Mo2S2SeTe (No. 6), nanosheet, 3L | MACE-MPA-0+D3(BJ) (machine-learned potential) | cleavage energy Ecl 0.56 J m-2
1T-NbTe2, nanosheet, 1L | DFT (LDA) | cleavage energy Ecl 0.33 J m-2
Mo2SeTe3 (No. 10), nanosheet, 4L | rVV10 | cleavage energy Ecl 0.48 J m-2
MnPd2O6 (P-31m), sheet, 1 layer | rVV10 | cleavage energy Ecl 0.44 J m-2